[SCAN] triclinic Sb2S3 (No. 2), 2D slab, 1 monolayer: computed minimum direct band gap = 2.684 eV [lab value: bulk Sb2S3 (Pnma): smallest direct gap = 1.72 eV (single crystal, direct, optical absorption)]
[r2SCAN+D3(BJ)-ATM] cubic Ca2RuH6 (No. 225), (111) facet, 8.2 Å thick film: computed minimum direct band gap = 2.928 eV
[r²SCAN] Rb2TeO2F4, (110) thin film, approximately 10 Å in thickness, {10-10}-oriented with respect to the parent hexagonal axes: computed minimum direct band gap = 3.989 eV
[MS1] trigonal RbGaPH (No. 156): computed minimum direct band gap = 2.174 eV